amorphous Ga-Zn oxide (Ga:Zn = 1:1), O atom (bonded to 2 Ga and 1 Zn at 1.81 to 1.97 Å), defect-free, quenched sample 3 by r²SCAN (remark: such values missed their lab check; a learned potential made the glass) -> ¹⁷O NMR quadrupolar coupling parameter C_Q 5.43 MHz, EFG asymmetry parameter η 0.77
α-cristobalite SiO2(101) with 4.9 single silanols per nm², reaction O-WF5* + Me2NNH2 → O-WF4(NHNMe2)* + HF (co-reactant's ligand exchange; following O-H* + WF6 → O-WF5* + HF; the grafted W is bonded to one O of the surface), 1.63 nm² cell by r2SCAN+rVV10 (remark: this method missed its lab check on barriers) -> activation energy from the adsorbed state 0.92 eV, energy of the activated complex with the isolated reactants taken as zero -0.21 eV, transition-state energy relative to the adsorbed products 0.58 eV
gaseous FeOBr, name: bromooxoiron by binary-encounter-Bethe (BEB) theory on G0W0 levels//ωB97X-D3(BJ) (remark: not checked against measurements) -> σ_ion (total, electron impact, 100 eV) 8.79 Å², σ_ion (total, electron impact, 200 eV) 7.38 Å², σ_ion (total, electron impact, 500 eV) 4.61 Å², σ_ion (total, electron impact, 1000 eV) 2.88 Å²
near-surface diffusion of atomic F into the Cu(111) slab, most weakly bound F adatom at a coverage of 5.9 atoms/nm² (3 per cell), the rest remaining adsorbed, from its most stable surface site to its most stable subsurface site within 2.15 Å of the surface by r2SCAN+rVV10 + harmonic transition-state theory on rescaled rev-vdW-DF2 geometries and vibrations (remark: not checked against measurements; a lower route may have been missed; rough, as the saddle is mainly a motion of other atoms; the saddle leads to a state with another adatom moved) -> log₁₀[k(200 °C)/s⁻¹] -14.6, log₁₀[k(300 °C)/s⁻¹] -9.9, log₁₀[k(400 °C)/s⁻¹] -6.6